Relaxed structures from a DFT study of an O vacancy near the interface of GeO2 on Ge(111)

They can include metastable forms and reference structures, such as a clean host or a free molecule. Learned potentials proposed many of the starting structures, and made any amorphous part.

A periodic cell (Ge238H8O127, charge +1, net moment 1 μB), relaxed in HSE06:
373
Lattice="10.0349 10.4286 0 -14.0489 10.4286 0 0.332 0.7601 27.855" pbc="T T T"
Ge -9.852 10.644 0.822
Ge 2.197 10.623 0.808
Ge 4.173 14.114 0.811
Ge -7.942 7.22 0.869
Ge 4.105 7.214 0.883
Ge -7.857 14.114 0.854
Ge -0.123 0.292 0.988
Ge 2.097 3.623 0.971
Ge -0.017 7.149 0.987
Ge -2.134 10.723 0.989
Ge 0.087 14.05 0.953
Ge -2.023 17.58 0.971
Ge -1.947 3.749 1.14
Ge -3.942 14.178 1.125
Ge -3.872 7.269 1.22
Ge -5.913 10.664 1.18
Ge 6.13 10.656 1.174
Ge -5.87 17.703 1.223
Ge -12.012 9.553 1.485
Ge 0.028 9.553 1.488
Ge -5.946 6.03 1.619
Ge 2.094 6.022 1.612
Ge 2.155 12.947 1.634
Ge 0.086 16.449 1.598
Ge -7.942 16.464 1.635
Ge -9.886 12.957 1.663
Ge 0.07 2.57 1.836
Ge -7.95 9.467 1.801
Ge 4.096 9.463 1.81
Ge -1.93 12.999 1.837
Ge -5.934 13.001 1.872
Ge 6.088 12.997 1.854
Ge -1.934 6.03 1.993
Ge -3.932 16.456 1.983
Ge -3.955 9.529 2.057
Ge 8.091 9.532 2.061
Ge -11.965 9.517 4.049
Ge -5.943 6.007 4.114
Ge 2.083 6.013 4.103
Ge 0.075 9.521 4.059
Ge -9.919 12.959 4.145
Ge 2.121 12.952 4.13
Ge -7.94 16.438 4.129
Ge 0.077 16.44 4.092
Ge -7.942 9.494 4.242
Ge 0.086 2.545 4.273
Ge 4.102 9.491 4.252
Ge -5.94 13.001 4.305
Ge -1.91 12.976 4.273
Ge 6.086 12.998 4.292
Ge -1.923 6.012 4.397
Ge -3.929 9.505 4.445
Ge 8.114 9.503 4.447
Ge -3.921 16.435 4.388
Ge 4.095 4.864 4.945
Ge 2.083 15.284 4.939
Ge -9.978 8.329 4.959
Ge 2.062 8.332 4.968
Ge -11.932 11.801 4.986
Ge -7.943 11.814 5.049
Ge 0.114 11.803 5.005
Ge -3.983 4.887 5.091
Ge 0.127 4.863 5.064
Ge -5.962 8.292 5.064
Ge 6.084 8.293 5.076
Ge -1.874 8.361 5.101
Ge 4.091 11.812 5.057
Ge -3.923 11.854 5.117
Ge 8.101 11.851 5.113
Ge -5.976 15.316 5.102
Ge -1.872 15.291 5.066
Ge -3.877 18.782 5.088
Ge 4.09 4.853 7.41
Ge -9.966 8.317 7.445
Ge 2.077 15.276 7.41
Ge 0.116 4.843 7.502
Ge -3.984 4.88 7.535
Ge -5.963 8.302 7.512
Ge 2.073 8.32 7.456
Ge 6.085 8.298 7.523
Ge -11.942 11.789 7.458
Ge -7.937 11.815 7.493
Ge -3.923 11.841 7.547
Ge 0.105 11.797 7.49
Ge 4.096 11.813 7.506
Ge 8.094 11.83 7.545
Ge -5.971 15.305 7.547
Ge -1.881 15.274 7.507
Ge -3.905 18.756 7.542
Ge -1.904 8.34 7.559
Ge -1.942 3.743 8.27
Ge 2.129 3.681 8.288
Ge -7.972 7.138 8.296
Ge 0.099 7.148 8.325
Ge 4.07 7.143 8.302
Ge -9.933 10.639 8.267
Ge -5.928 10.636 8.284
Ge 2.109 10.636 8.3
Ge 6.092 10.624 8.316
Ge -1.918 10.668 8.34
Ge 10.116 10.658 8.294
Ge -7.99 14.135 8.309
Ge 0.123 14.119 8.329
Ge 4.042 14.134 8.323
Ge -3.926 14.174 8.302
Ge -1.901 17.577 8.327
Ge -3.947 7.191 8.366
Ge -5.943 17.617 8.373
Ge -1.962 3.744 10.697
Ge 2.139 3.667 10.75
Ge -9.907 10.632 10.713
Ge -5.913 10.635 10.727
Ge -3.934 14.182 10.738
Ge -3.94 21.079 10.737
Ge -7.959 7.124 10.764
Ge 0.09 7.123 10.769
Ge 4.084 7.119 10.772
Ge -3.977 7.183 10.845
Ge 2.131 10.626 10.756
Ge 6.09 10.61 10.772
Ge -1.925 10.668 10.796
Ge -8.005 14.121 10.762
Ge 0.133 14.13 10.806
Ge 4.02 14.123 10.782
Ge -1.903 17.557 10.772
Ge -5.96 17.607 10.85
Ge 0.061 2.583 11.416
Ge -11.93 9.479 11.423
Ge -5.955 12.984 11.426
Ge 6.066 12.971 11.431
Ge -7.905 9.45 11.51
Ge 0.113 9.466 11.463
Ge -1.921 13.029 11.528
Ge -1.945 6.03 11.606
Ge 2.091 5.967 11.63
Ge 4.099 9.416 11.616
Ge 8.114 9.513 11.65
Ge -3.928 16.474 11.647
Ge -5.988 5.985 11.695
Ge -3.931 9.512 11.667
Ge -9.949 12.898 11.671
Ge 2.081 12.899 11.711
Ge -7.979 16.41 11.671
Ge 0.094 16.443 11.7
Ge 0.048 2.612 13.822
Ge -11.926 9.456 13.819
Ge -5.957 13.012 13.825
Ge 6.051 12.988 13.832
Ge -7.86 9.43 13.945
Ge 0.111 9.407 13.864
Ge -1.918 13.057 13.958
Ge 2.063 5.939 14.118
Ge -2.005 6.011 14.071
Ge 4.117 9.365 14.094
Ge 8.13 9.528 14.139
Ge -3.955 16.458 14.116
Ge -6.026 5.914 14.203
Ge -3.936 9.522 14.162
Ge -9.963 12.823 14.185
Ge 2.053 12.825 14.231
Ge -7.981 16.353 14.167
Ge 0.049 16.489 14.205
Ge -12.142 11.724 14.635
Ge 8.073 11.948 14.642
Ge -7.8 11.717 14.738
Ge -0.083 11.662 14.741
Ge -3.96 11.947 14.672
Ge -3.968 4.78 14.814
Ge -0.004 4.842 14.823
Ge -1.867 8.357 14.778
Ge -9.914 8.484 14.799
Ge 4.208 11.695 14.762
Ge -5.929 15.223 14.817
Ge -3.837 18.823 14.786
Ge -5.914 8.263 14.921
Ge 2.042 8.271 14.858
Ge 6.176 8.258 14.918
Ge 4.025 4.701 14.96
Ge 1.949 15.134 15.028
Ge -1.968 15.326 14.963
O -2.035 2.187 16.318
H -3.828 4.632 16.326
O -12.909 11.574 16.256
O -4.075 12.58 16.339
H -5.828 15.057 16.328
O -7.158 11.341 16.36
O 4.884 11.281 16.37
O -0.722 11.421 16.398
O -1.461 8.528 16.52
O -9.849 9.09 16.499
O -3.414 19.085 16.522
O 1.716 8.293 16.645
O 6.51 8.191 16.689
O -5.782 8.263 16.711
O -10.182 14.623 16.693
O 1.782 14.714 16.755
O 4.103 7.059 17.3
Ge -1.319 10.06 17.329
Ge -3.314 20.647 17.267
Ge -1.758 15.769 17.388
Ge -0.098 4.726 17.549
O -0.909 17.286 17.506
O -8.19 7.09 17.558
O -5.805 5.613 17.783
Ge -9.677 7.966 17.83
O -7.679 15.947 17.8
Ge 5.758 7.147 17.859
Ge -6.499 7.217 17.907
Ge 2.511 7.412 17.907
O -2.95 10.415 17.85
O 9.133 10.506 17.922
Ge -3.826 11.92 17.916
Ge 8.169 11.949 17.899
O 1.809 5.713 17.994
Ge -7.018 11.7 18.038
Ge 4.976 11.696 18.038
Ge 3.032 4.359 18.184
O 4.284 13.284 18.194
Ge 0.966 14.273 18.213
O -0.74 14.581 18.189
O -3.229 16.178 18.233
O -1.185 5.903 18.282
O -7.791 13.237 18.326
O -12.113 10.292 18.495
O 1.178 12.56 18.469
O 2.272 2.839 18.554
O -0.177 9.951 18.64
O -5.39 11.694 18.635
O 6.619 11.692 18.632
O -0.926 2.755 18.771
O 4.118 10.418 18.831
O -2.866 13.08 18.785
O -3.493 4.475 18.92
O -7.819 10.422 18.881
Ge -7.163 14.731 18.944
Ge 4.804 14.799 18.863
O -5.437 14.765 19.002
O -3.471 7.318 19.276
O -5.461 17.607 19.32
Ge -2.533 5.86 19.4
O 2.514 8.191 19.448
O -9.779 8.619 19.445
Ge -11.725 11.72 19.42
Ge -4.469 16.161 19.422
O 3.906 4.982 19.534
O 5.865 7.738 19.485
O -6.245 7.796 19.523
Ge 0.467 11.336 19.495
O 1.628 15.195 19.544
Ge 3.126 9.726 20.068
Ge -9.046 10.084 20.051
O -10.175 11.426 20.123
Ge -4.7 8.001 20.319
Ge -6.658 18.371 20.335
Ge -0.322 2.547 20.434
O -4.438 9.706 20.393
O 7.647 9.656 20.364
Ge -2.202 12.959 20.395
O 1.782 10.746 20.469
O -0.807 11.931 20.505
O 4.23 14.822 20.508
O 1.01 1.445 20.552
O -7.702 14.856 20.604
O 0.236 4.116 20.908
O -1.667 14.484 21.011
Ge 2.557 14.999 20.991
O -2.055 5.703 21.052
Ge -9.367 15.082 21.058
O -3.987 16.07 21.076
O -3.543 12.354 21.327
O 8.337 12.356 21.28
O 4.059 9.506 21.508
O -8.342 9.923 21.619
O 0.505 6.765 21.7
Ge 7.848 10.732 21.71
Ge -4.172 10.787 21.726
O -1.456 17.17 21.697
O -4.776 7.108 21.822
Ge -0.555 5.368 21.875
O 2.004 13.651 21.942
O -10.093 13.755 21.902
Ge -2.487 15.746 21.907
O 2.533 16.452 21.939
O -6.76 17.635 21.915
O 4.621 6.077 22.031
O -11.666 9.565 22.534
O 0.252 9.538 22.605
O -2.883 9.987 22.589
O 9.194 10.03 22.567
O 6.37 10.852 22.603
O -5.67 10.987 22.577
Ge -6.152 6.698 22.82
Ge 5.964 6.726 22.942
Ge 0.846 7.93 22.942
Ge -1.109 18.356 22.906
Ge -8.167 9.135 23.164
Ge 3.914 9.052 23.187
H -0.813 4.924 23.292
O -9.462 7.977 23.317
O 2.533 7.994 23.317
H -2.755 15.378 23.343
O -11.937 12.273 23.355
O 0.066 12.265 23.418
O -6.722 8.212 23.456
H 6.54 11.122 23.515
H -5.514 11.206 23.504
Ge -10.652 13.435 23.518
Ge 1.366 13.415 23.539
O 5.293 8.128 23.72
Ge -11.958 10.621 23.906
O -5.699 5.506 24.046
Ge 0.033 10.615 23.967
O -7.602 15.911 24.096
O 2.753 4.463 24.225
O 0.736 14.9 24.202
O -0.089 7.445 24.335
Ge -2.906 9.805 24.3
O 3.934 10.401 24.296
O -2.074 17.952 24.309
Ge -4.879 20.247 24.278
O -8.046 10.339 24.427
O -3.301 8.145 24.558
O -9.391 12.845 24.576
O -5.298 18.595 24.56
O 2.586 12.848 24.661
O -1.367 10.281 24.914
O 7.993 10.916 24.943
O -3.324 20.711 24.851
O -4.085 10.902 24.962
O -10.736 10.367 25.123
O 1.279 10.332 25.156
Ge -9.246 11.245 25.302
Ge 2.768 11.22 25.299
O -2.083 3.113 25.769
Ge 2.928 5.085 25.84
Ge -5.894 5.514 25.792
Ge 0.415 6.771 25.843
O -4.084 13.551 25.751
Ge 0.893 15.52 25.822
Ge -7.854 15.935 25.835
Ge -1.601 17.238 25.811
O -0.16 5.128 25.911
O -2.843 5.782 25.898
O -2.18 15.594 25.863
O -4.855 16.224 25.905
O 0.122 17.075 25.946
O 2.141 6.631 25.965
Ge -3.564 7.347 26.063
Ge -5.558 17.798 26.07
O 4.529 5.548 26.28
O -5.265 7.055 26.323
O 2.489 15.983 26.283
Ge -3.94 11.925 26.367
Ge 8.114 11.913 26.369
O -7.253 17.491 26.358
Ge -1.712 4.621 26.579
Ge -3.71 15.06 26.559
O -7.217 14.717 26.924
O 4.797 14.723 26.876
O 3.166 11.296 26.977
O -8.908 11.4 26.984
O 0.326 14.427 27.049
O 2.37 3.988 27.067
O -0.154 7.785 27.116
O -2.168 18.232 27.101
O -0.379 1.303 27.167
H -7.631 8.142 27.208
H 4.421 8.126 27.221
O -2.402 11.753 27.176
O 6.708 11.42 27.264
O -5.349 11.457 27.27
O -3.106 8.386 27.364
O -5.098 18.836 27.37

A periodic cell (Ge238H8O127), relaxed in HSE06:
373
Lattice="10.0349 10.4286 0 -14.0489 10.4286 0 0.332 0.7601 27.855" pbc="T T T"
Ge -9.855 10.64 0.795
Ge 2.189 10.629 0.812
Ge -7.869 14.106 0.817
Ge 4.174 14.109 0.821
Ge -7.94 7.215 0.875
Ge 4.099 7.212 0.877
Ge -0.129 0.289 0.99
Ge 2.088 3.616 0.966
Ge -0.02 7.147 0.988
Ge -2.133 10.721 0.996
Ge 0.085 14.049 0.953
Ge -2.02 17.578 0.979
Ge -1.951 3.744 1.143
Ge -3.953 14.178 1.125
Ge -3.873 7.265 1.224
Ge -5.911 10.66 1.176
Ge 6.126 10.657 1.185
Ge -5.881 17.691 1.201
Ge -12.014 9.554 1.487
Ge 0.026 9.552 1.497
Ge -5.945 6.026 1.63
Ge 2.09 6.017 1.61
Ge -9.89 12.952 1.649
Ge 2.151 12.95 1.643
Ge 0.088 16.448 1.608
Ge -7.951 16.452 1.623
Ge 0.067 2.567 1.841
Ge -7.953 9.469 1.792
Ge 4.089 9.462 1.808
Ge -1.937 13.002 1.834
Ge -5.949 13.001 1.859
Ge 6.087 12.997 1.869
Ge -1.934 6.026 1.997
Ge -3.939 16.459 1.981
Ge -3.955 9.526 2.06
Ge 8.086 9.519 2.054
Ge -5.939 6.013 4.128
Ge 2.082 6.019 4.104
Ge -11.966 9.529 4.058
Ge 0.075 9.527 4.065
Ge -9.919 12.964 4.137
Ge 2.121 12.963 4.133
Ge -7.944 16.441 4.122
Ge 0.077 16.449 4.102
Ge -7.942 9.502 4.239
Ge 0.091 2.555 4.275
Ge 4.099 9.498 4.251
Ge -5.949 13.01 4.295
Ge -1.915 12.987 4.269
Ge 6.09 13.008 4.303
Ge -1.919 6.017 4.403
Ge -3.93 9.511 4.448
Ge 8.112 9.508 4.443
Ge -3.927 16.448 4.39
Ge 4.093 4.867 4.947
Ge 2.085 15.292 4.948
Ge -9.979 8.342 4.967
Ge 2.061 8.338 4.975
Ge -11.93 11.814 4.999
Ge 0.11 11.816 4.999
Ge -3.976 4.894 5.109
Ge 0.131 4.87 5.076
Ge -5.962 8.3 5.073
Ge 6.08 8.297 5.074
Ge -1.874 8.367 5.107
Ge -7.946 11.823 5.053
Ge 4.092 11.821 5.057
Ge -3.931 11.864 5.106
Ge 8.11 11.86 5.109
Ge -5.981 15.324 5.103
Ge -1.877 15.301 5.069
Ge -3.88 18.795 5.101
Ge 4.09 4.863 7.415
Ge 2.081 15.288 7.417
Ge 0.125 4.86 7.518
Ge -9.965 8.339 7.457
Ge -5.956 8.313 7.524
Ge 2.075 8.334 7.463
Ge 6.082 8.312 7.523
Ge -11.938 11.817 7.479
Ge -7.937 11.832 7.501
Ge 0.102 11.816 7.479
Ge 4.102 11.831 7.503
Ge -3.93 11.856 7.535
Ge 8.113 11.855 7.538
Ge -1.883 15.289 7.511
Ge -3.97 4.891 7.555
Ge -1.901 8.352 7.565
Ge -5.976 15.32 7.551
Ge -3.909 18.78 7.561
Ge 0.087 0.259 8.321
Ge 2.135 3.706 8.331
Ge -1.925 3.758 8.303
Ge -7.971 7.151 8.3
Ge 0.102 7.165 8.34
Ge 4.071 7.151 8.309
Ge -9.931 10.664 8.287
Ge -5.928 10.651 8.29
Ge -1.922 10.689 8.322
Ge 2.108 10.66 8.287
Ge 6.113 10.651 8.289
Ge 0.123 14.133 8.332
Ge 4.048 14.149 8.331
Ge -7.992 14.151 8.329
Ge -3.93 14.187 8.299
Ge -1.903 17.595 8.33
Ge -3.938 7.202 8.388
Ge -5.951 17.632 8.383
Ge -1.933 3.768 10.739
Ge -9.906 10.67 10.737
Ge -5.914 10.652 10.735
Ge 2.133 10.662 10.736
Ge 6.131 10.654 10.733
Ge -3.94 14.196 10.733
Ge 2.149 3.721 10.806
Ge -7.957 7.136 10.767
Ge 4.083 7.136 10.78
Ge 0.098 7.15 10.784
Ge -1.928 10.698 10.771
Ge 10.119 10.696 10.77
Ge -8.012 14.145 10.79
Ge 0.136 14.144 10.81
Ge 4.031 14.143 10.791
Ge -1.907 17.579 10.772
Ge -3.955 7.192 10.87
Ge -5.977 17.624 10.865
Ge -11.927 9.502 11.427
Ge 0.107 9.505 11.434
Ge -5.96 13.002 11.44
Ge 6.082 13 11.446
Ge 0.089 2.624 11.509
Ge -7.909 9.462 11.509
Ge 4.137 9.467 11.511
Ge -1.925 13.05 11.526
Ge -3.937 16.489 11.631
Ge -5.981 6.005 11.705
Ge 2.091 6.03 11.708
Ge -1.918 6.053 11.663
Ge -3.92 9.533 11.657
Ge 8.124 9.535 11.656
Ge -9.95 12.932 11.736
Ge 2.092 12.923 11.724
Ge -7.995 16.429 11.724
Ge 0.089 16.459 11.696
Ge -11.927 9.465 13.819
Ge 0.102 9.479 13.826
Ge -5.962 13.028 13.841
Ge 6.083 13.028 13.85
Ge 0.104 2.665 13.934
Ge -7.866 9.438 13.94
Ge 4.188 9.44 13.941
Ge -1.924 13.086 13.956
Ge -1.946 6.023 14.137
Ge -3.91 9.542 14.144
Ge 8.136 9.551 14.145
Ge -3.979 16.466 14.091
Ge -6.011 5.938 14.213
Ge 2.031 6.072 14.214
Ge -8.04 16.352 14.242
Ge 0.043 16.494 14.197
Ge 2.084 12.841 14.253
Ge -9.968 12.865 14.273
Ge -12.116 11.703 14.718
Ge -7.802 11.718 14.743
Ge -0.078 11.715 14.739
Ge -3.959 11.959 14.669
Ge 8.106 11.974 14.65
Ge -3.941 4.818 14.827
Ge -1.836 8.388 14.785
Ge -9.922 8.481 14.793
Ge 2.118 8.499 14.771
Ge 4.254 11.712 14.77
Ge -5.952 15.245 14.827
Ge -3.84 18.818 14.766
Ge -5.891 8.297 14.899
Ge 6.162 8.29 14.892
Ge -1.991 15.349 14.948
Ge 0.036 4.887 15.023
Ge 1.953 15.159 15.028
Ge 3.907 4.741 15.105
O -2.031 2.182 16.322
H -3.807 4.64 16.334
O -7.143 11.192 16.323
O -4.099 12.563 16.345
H -5.785 15.068 16.332
O 4.894 11.208 16.367
O -12.817 11.464 16.352
O -0.743 11.484 16.389
O -1.434 8.59 16.524
O -9.916 9.042 16.508
O 2.143 9.099 16.476
O -3.402 18.993 16.503
O -5.683 8.295 16.683
O 6.37 8.29 16.678
O 3.543 4.299 16.798
O 1.727 14.787 16.758
O 3.922 7.139 17.304
Ge -1.29 10.118 17.339
Ge -3.304 20.527 17.315
O 1.149 6.809 17.436
O -8.103 7.142 17.43
Ge -1.811 15.737 17.386
Ge 0.378 5.226 17.511
O -7.845 16.015 17.635
O -0.834 17.17 17.55
O -5.752 5.631 17.715
Ge 2.419 7.925 17.742
Ge 5.582 7.213 17.798
Ge -9.634 7.901 17.805
O 9.105 10.421 17.845
Ge -6.426 7.238 17.853
O -2.907 10.464 17.913
Ge -3.862 11.921 17.93
Ge 8.248 11.937 17.89
Ge -7.041 11.689 17.973
Ge 5.052 11.736 18.004
O -7.77 13.269 17.999
O 4.353 13.329 18.03
Ge 2.511 4.081 18.216
Ge 0.91 14.314 18.203
O -0.816 14.503 18.163
O -3.293 16.161 18.21
O -1.054 5.695 18.418
O 1.197 12.617 18.469
O -12.198 10.028 18.63
O -0.117 10.008 18.625
O -5.432 11.639 18.625
O 6.683 11.726 18.617
O -11.351 12.803 18.562
O -0.754 2.641 18.754
O -3.001 13.145 18.816
Ge -7.347 14.77 18.751
Ge 4.833 14.807 18.794
O -3.472 4.421 18.926
O -7.932 10.513 18.866
O 4.199 10.594 18.97
O -5.627 14.826 18.966
O -3.369 7.215 19.333
O -5.507 17.642 19.273
Ge -2.44 5.732 19.446
O 5.772 7.718 19.447
O -9.649 8.468 19.445
O 2.485 8.455 19.388
Ge -4.573 16.16 19.369
O -6.164 7.77 19.483
Ge 0.471 11.408 19.5
O 1.536 15.262 19.538
O 3.272 4.965 19.559
Ge -11.714 11.431 19.562
Ge -8.982 9.94 20.105
Ge 3.128 9.901 20.125
Ge -4.628 7.935 20.312
Ge 7.301 7.904 20.288
O -8.083 14.806 20.325
Ge -0.294 2.46 20.441
O -4.354 9.642 20.38
O 7.548 9.616 20.385
Ge -2.263 12.982 20.39
O 4.183 14.808 20.412
O 1.776 10.914 20.536
O -10.277 11.047 20.453
O -0.859 11.968 20.451
O -13.038 11.766 20.639
Ge 2.53 15.022 20.937
Ge -9.712 15.077 20.891
O 0.294 4.001 20.98
O -1.73 14.495 21.036
O -4.083 16.026 21.019
O -2.036 5.549 21.121
O 8.312 12.316 21.243
O -3.564 12.317 21.339
O 4.011 9.578 21.572
O -8.091 9.696 21.565
O 0.509 6.693 21.716
Ge -4.134 10.723 21.718
Ge 7.796 10.713 21.703
O -1.567 17.189 21.685
O -6.86 17.483 21.815
Ge -0.511 5.262 21.918
O 4.471 6.027 21.941
O -4.775 7.112 21.852
O -10.231 13.716 21.854
O 1.99 13.672 21.896
Ge -2.593 15.762 21.884
O 2.556 16.448 21.923
O -11.764 9.548 22.571
O 0.258 9.495 22.582
O -2.823 9.97 22.593
O 9.143 10.013 22.566
O -5.624 10.856 22.596
O 6.342 10.867 22.631
Ge 5.847 6.609 22.841
Ge -6.14 6.66 22.842
Ge 0.839 7.883 22.933
Ge -1.178 18.348 22.907
Ge 3.902 9.017 23.213
Ge -8.157 9.052 23.179
O -9.521 7.967 23.272
O 2.519 7.963 23.337
H -2.892 15.414 23.319
H -0.733 4.85 23.351
O 0.091 12.232 23.376
O -12.028 12.266 23.426
H -5.459 11.122 23.509
H 6.541 11.127 23.54
Ge -10.721 13.416 23.487
Ge 1.387 13.388 23.497
O -6.768 8.092 23.601
O 5.274 8.039 23.651
Ge -12.021 10.607 23.942
Ge 0.053 10.586 23.937
O -5.675 5.447 24.046
O -7.719 15.822 24.035
O 2.722 4.453 24.219
O 0.754 14.856 24.2
O -0.103 7.435 24.336
Ge -2.875 9.789 24.302
O -2.101 17.91 24.328
Ge -4.929 20.222 24.273
O -8.094 10.312 24.391
O 3.976 10.305 24.393
O -9.438 12.811 24.519
O -5.336 18.564 24.529
O -3.291 8.135 24.564
O 2.632 12.8 24.583
O -1.335 10.269 24.911
O -3.383 20.673 24.885
O -4.058 10.885 24.962
O 7.952 10.889 24.96
O -10.78 10.342 25.138
O 1.295 10.312 25.13
Ge -9.287 11.225 25.27
Ge 2.782 11.197 25.292
O -2.082 3.103 25.763
Ge 2.898 5.063 25.836
Ge -5.882 5.485 25.79
Ge 0.405 6.77 25.846
O -4.078 13.534 25.753
Ge 0.904 15.49 25.812
Ge -7.901 15.891 25.781
Ge -1.591 17.212 25.821
O -0.164 5.125 25.927
O -2.846 5.771 25.904
O -2.17 15.569 25.894
O -4.851 16.2 25.873
O 0.134 17.047 25.923
O 2.129 6.619 25.976
Ge -5.587 17.759 26.034
Ge -3.567 7.337 26.065
O 4.501 5.505 26.293
O -5.267 7.034 26.318
O 2.5 15.945 26.281
O -7.282 17.442 26.293
Ge -3.927 11.908 26.366
Ge 8.1 11.904 26.37
Ge -1.716 4.609 26.582
Ge -3.716 15.047 26.559
O -7.234 14.696 26.887
O 4.812 14.709 26.891
O 3.135 11.342 26.976
O -8.928 11.401 26.951
O 2.337 3.97 27.067
O -0.159 7.79 27.118
O 0.332 14.413 27.051
O -2.144 18.221 27.107
O -0.394 1.302 27.173
H -7.625 8.122 27.212
H 4.415 8.124 27.215
O -2.391 11.739 27.178
O -5.338 11.439 27.267
O 6.692 11.436 27.274
O -5.132 18.797 27.338
O -3.114 8.377 27.366
